monoclinic calcium platinum aluminum oxide (Ca2PtAlO6) (P2_1/c) by DFT-r2SCAN => Drude plasma energy ħΩ_p 1.80 eV, √⟨v_F²⟩ 1.85 ×10⁵ m/s, ρλ 30.5 ×10⁻¹⁶ Ω m², ωp,min 1.77 eV, ħω_p (max) 1.84 eV, product of bulk resistivity and mean free path (ρ0λ) along the optimal axis 29.1 ×10⁻¹⁶ Ω m²
SrIr2Si2 (P4/nmm) by DFT-r2SCAN => Drude plasma energy ħΩ_p 4.12 eV, √⟨v_F²⟩ 5.32 ×10⁵ m/s, ρλ 16.3 ×10⁻¹⁶ Ω m², ωp,min 2.05 eV, ħω_p (max) 4.83 eV, product of bulk resistivity and mean free path (ρ0λ) along the optimal axis 12.0 ×10⁻¹⁶ Ω m²
CaCoSn2 (Cmcm) by DFT-r2SCAN => Drude plasma energy ħΩ_p 3.17 eV, √⟨v_F²⟩ 4.65 ×10⁵ m/s, ρλ 24.4 ×10⁻¹⁶ Ω m², ωp,min 1.74 eV, ħω_p (max) 4.10 eV, product of bulk resistivity and mean free path (ρ0λ) along the optimal axis 14.5 ×10⁻¹⁶ Ω m²
hexagonal strontium platinum boride (SrPt6B2) (P6/mmm) by DFT-r2SCAN => Drude plasma energy ħΩ_p 5.00 eV, √⟨v_F²⟩ 7.44 ×10⁵ m/s, ρλ 15.5 ×10⁻¹⁶ Ω m², ωp,min 4.87 eV, ħω_p (max) 5.25 eV, product of bulk resistivity and mean free path (ρ0λ) along the optimal axis 15.0 ×10⁻¹⁶ Ω m²
Sr2Pd6InGe (C2/m) by DFT-r2SCAN => Drude plasma energy ħΩ_p 3.31 eV, √⟨v_F²⟩ 5.36 ×10⁵ m/s, ρλ 25.7 ×10⁻¹⁶ Ω m², ωp,min 2.79 eV, ħω_p (max) 3.73 eV, product of bulk resistivity and mean free path (ρ0λ) along the optimal axis 20.7 ×10⁻¹⁶ Ω m²
Ru2I5Br (Amm2) by r2SCAN+rVV10 => Drude plasma energy ħΩ_p 0.33 eV, √⟨v_F²⟩ 1.13 ×10⁵ m/s, ρλ 625 ×10⁻¹⁶ Ω m², ωp,min 0.32 eV, ħω_p (max) 0.34 eV, product of bulk resistivity and mean free path (ρ0λ) along the optimal axis 578 ×10⁻¹⁶ Ω m²
orthorhombic cesium copper manganese selenide (Cs2CuMnSe4) (Fddd) by r2SCAN+rVV10 => Drude plasma energy ħΩ_p 0.31 eV, √⟨v_F²⟩ 1.48 ×10⁵ m/s, ρλ 843 ×10⁻¹⁶ Ω m², ωp,min 0.21 eV, ħω_p (max) 0.39 eV, product of bulk resistivity and mean free path (ρ0λ) along the optimal axis 616 ×10⁻¹⁶ Ω m²
tetragonal silver manganese gallium sulfide (Ag2MnGaS4) (I-4) by DFT-r2SCAN => Drude plasma energy ħΩ_p 1.88 eV, √⟨v_F²⟩ 2.47 ×10⁵ m/s, ρλ 41.1 ×10⁻¹⁶ Ω m², ωp,min 1.84 eV, ħω_p (max) 1.90 eV, product of bulk resistivity and mean free path (ρ0λ) along the optimal axis 38.3 ×10⁻¹⁶ Ω m²
tetragonal intermetallic Ca2AgAu3Sn4 (P-4m2) by DFT-r2SCAN => Drude plasma energy ħΩ_p 5.13 eV, √⟨v_F²⟩ 8.15 ×10⁵ m/s, ρλ 15.9 ×10⁻¹⁶ Ω m², ωp,min 4.98 eV, ħω_p (max) 5.20 eV, product of bulk resistivity and mean free path (ρ0λ) along the optimal axis 15.0 ×10⁻¹⁶ Ω m²
tetragonal yttrium magnesium sulfide (YMg4S5) (I4/mmm) by DFT-r2SCAN => Drude plasma energy ħΩ_p 2.94 eV, √⟨v_F²⟩ 6.31 ×10⁵ m/s, ρλ 39.6 ×10⁻¹⁶ Ω m², ωp,min 0.55 eV, ħω_p (max) 3.58 eV, product of bulk resistivity and mean free path (ρ0λ) along the optimal axis 26.8 ×10⁻¹⁶ Ω m²
tetragonal intermetallic Y5PdIn4 (P4/mmm) by DFT-r2SCAN => Drude plasma energy ħΩ_p 3.59 eV, √⟨v_F²⟩ 4.85 ×10⁵ m/s, ρλ 20.2 ×10⁻¹⁶ Ω m², ωp,min 2.72 eV, ħω_p (max) 3.95 eV, product of bulk resistivity and mean free path (ρ0λ) along the optimal axis 16.9 ×10⁻¹⁶ Ω m²
La8Ag2Zn (C2/m) by DFT-r2SCAN => Drude plasma energy ħΩ_p 2.56 eV, √⟨v_F²⟩ 2.63 ×10⁵ m/s, ρλ 21.1 ×10⁻¹⁶ Ω m², ωp,min 2.49 eV, ħω_p (max) 2.64 eV, product of bulk resistivity and mean free path (ρ0λ) along the optimal axis 20.2 ×10⁻¹⁶ Ω m²
Zr2AsTe2 (R-3m) by r2SCAN+rVV10 => Drude plasma energy ħΩ_p 3.63 eV, √⟨v_F²⟩ 6.30 ×10⁵ m/s, ρλ 24.1 ×10⁻¹⁶ Ω m², ωp,min 1.85 eV, ħω_p (max) 4.24 eV, product of bulk resistivity and mean free path (ρ0λ) along the optimal axis 17.6 ×10⁻¹⁶ Ω m²
cubic intermetallic LaScIn2 (Fm-3m) by DFT-r2SCAN => Drude plasma energy ħΩ_p 3.68 eV, √⟨v_F²⟩ 5.07 ×10⁵ m/s, ρλ 21.4 ×10⁻¹⁶ Ω m²
rhombohedral intermetallic Sc4PtZnGa2 (R-3m) by DFT-r2SCAN => Drude plasma energy ħΩ_p 3.57 eV, √⟨v_F²⟩ 4.60 ×10⁵ m/s, ρλ 18.7 ×10⁻¹⁶ Ω m², ωp,min 3.55 eV, ħω_p (max) 3.57 eV, product of bulk resistivity and mean free path (ρ0λ) along the optimal axis 18.6 ×10⁻¹⁶ Ω m²
tetragonal intermetallic Nb2W (I4/mmm) by DFT-r2SCAN => Drude plasma energy ħΩ_p 7.39 eV, √⟨v_F²⟩ 5.87 ×10⁵ m/s, ρλ 6.06 ×10⁻¹⁶ Ω m², ωp,min 6.28 eV, ħω_p (max) 7.88 eV, product of bulk resistivity and mean free path (ρ0λ) along the optimal axis 5.35 ×10⁻¹⁶ Ω m²
rhombohedral barium molybdenum sulfide (BaMo6S8) (R-3) by DFT-r2SCAN => Drude plasma energy ħΩ_p 0.65 eV, √⟨v_F²⟩ 1.35 ×10⁵ m/s, ρλ 174 ×10⁻¹⁶ Ω m², ωp,min 0.61 eV, ħω_p (max) 0.71 eV, product of bulk resistivity and mean free path (ρ0λ) along the optimal axis 154 ×10⁻¹⁶ Ω m²
Ti5NbPt6 (Cmmm) by DFT-r2SCAN => Drude plasma energy ħΩ_p 5.10 eV, √⟨v_F²⟩ 4.77 ×10⁵ m/s, ρλ 10.1 ×10⁻¹⁶ Ω m², ωp,min 4.61 eV, ħω_p (max) 5.94 eV, product of bulk resistivity and mean free path (ρ0λ) along the optimal axis 7.98 ×10⁻¹⁶ Ω m²
NiV2Se5 (Cmcm) by r2SCAN+rVV10 => Drude plasma energy ħΩ_p 0.99 eV, √⟨v_F²⟩ 1.86 ×10⁵ m/s, ρλ 107 ×10⁻¹⁶ Ω m², ωp,min 0.49 eV, ħω_p (max) 1.30 eV, product of bulk resistivity and mean free path (ρ0λ) along the optimal axis 64.2 ×10⁻¹⁶ Ω m²
orthorhombic intermetallic Sc3Hf (Pmm2) by DFT-r2SCAN => Drude plasma energy ħΩ_p 2.41 eV, √⟨v_F²⟩ 2.16 ×10⁵ m/s, ρλ 19.3 ×10⁻¹⁶ Ω m², ωp,min 1.69 eV, ħω_p (max) 2.72 eV, product of bulk resistivity and mean free path (ρ0λ) along the optimal axis 15.0 ×10⁻¹⁶ Ω m²
monoclinic intermetallic Y4Pt2Zn5 (P2/m) by DFT-r2SCAN => Drude plasma energy ħΩ_p 3.78 eV, √⟨v_F²⟩ 4.36 ×10⁵ m/s, ρλ 16.4 ×10⁻¹⁶ Ω m², ωp,min 3.27 eV, ħω_p (max) 4.37 eV, product of bulk resistivity and mean free path (ρ0λ) along the optimal axis 13.0 ×10⁻¹⁶ Ω m²
hexagonal intermetallic HfCu2 (P6/mmm) by DFT-r2SCAN => Drude plasma energy ħΩ_p 4.56 eV, √⟨v_F²⟩ 5.38 ×10⁵ m/s, ρλ 13.4 ×10⁻¹⁶ Ω m², ωp,min 4.39 eV, ħω_p (max) 4.89 eV, product of bulk resistivity and mean free path (ρ0λ) along the optimal axis 11.7 ×10⁻¹⁶ Ω m²
orthorhombic intermetallic CoPd2 (Immm) by DFT-r2SCAN => Drude plasma energy ħΩ_p 6.38 eV, √⟨v_F²⟩ 5.99 ×10⁵ m/s, ρλ 8.43 ×10⁻¹⁶ Ω m², ωp,min 5.61 eV, ħω_p (max) 6.95 eV, product of bulk resistivity and mean free path (ρ0λ) along the optimal axis 6.94 ×10⁻¹⁶ Ω m²
Nb6O13 (C2/m) by DFT-r2SCAN => Drude plasma energy ħΩ_p 0.98 eV, √⟨v_F²⟩ 1.21 ×10⁵ m/s, ρλ 71.1 ×10⁻¹⁶ Ω m², ωp,min 0.54 eV, ħω_p (max) 1.27 eV, product of bulk resistivity and mean free path (ρ0λ) along the optimal axis 50.3 ×10⁻¹⁶ Ω m²